First-principles data

crystal & symmetry & functional & conduction-band effective mass [m₀] \\
\hline
C34H28N4 & C2/m & r2SCAN+rVV10 & 14.00 \\
Zn$_5$In$_2$Te$_8$ & No. 119 & r2SCAN+rVV10 & 0.18 \\
cubic Fr2AgGaF6 & Fm-3m & DFT-r2SCAN & 0.43 \\
LaSiP$_3$ & No. 14 & DFT-r2SCAN & 0.52 \\